Simulation summary

Task: estimate the LAK on r2SCAN geometries result for an O atom (bonded to 1 In, 2 Ga and 1 Zn at 1.89 to 2.31 Å) in InGaZnO4 (amorphous, low density, 5.24 g/cm³) (defect-free, quenched sample 5) (remark: such values missed their lab check; a learned potential made the glass).
Answer: ¹⁷O QCC (C_Q) 2.57 MHz